Calculated properties

Compound & System & Functional & Remark & Result \\
\hline
amorphous InGaZnO4 (cooled at 270 K/ps) & O atom (neighbours Zn at 1.88 Å (which has 4 O), Zn at 1.92 Å (4 O), Zn at 1.98 Å (4 O), Zn at 2.14 Å (5 O); 3.51 Å from the defect) at an O vacancy (charge 0; the missing O was bonded to 1 In, 1 Ga and 2 Zn; nearest metals Zn at 1.7 Å, Zn at 1.7 Å, Ga at 1.7 Å, In at 2.4 Å and In at 3.4 Å) & r2SCAN & such values missed their lab check; a learned potential made the glass; includes a lasting rearrangement of the glass; the sign means little, as η is near 1 & ¹⁷O quadrupolar coupling constant C_Q 3.39 MHz; asymmetry parameter η of the electric field gradient tensor 0.91 \\
encounter complex in the gas-phase protolytic reaction of MoO2F2 with CH3OH yielding MoO2(CH3O)F and HF & in the singlet electronic state & ωB97X-D3(BJ) & - & H–F separation for the bond created by the reaction 2.33 angstrom; Mayer bond order of the new H–F bond made by the reaction 0.00 \\